CoF2 in P-31m, transition: Curie / r2SCAN+U fit to orders / MFA Curie temperature from a fit to different magnetic orderings: 85 K / Weiss temperature θ from a fit to spin-configuration energies: -50 K / spin-wave bandwidth (total-energy mapping method): 18 meV / magnon stiffness by total-energy mapping analysis: 92 meV Å²; vs lab value: CoF2 (rutile, P42/mnm): Curie-Weiss temperature = -50 K (Curie-Weiss fit above about 50 K)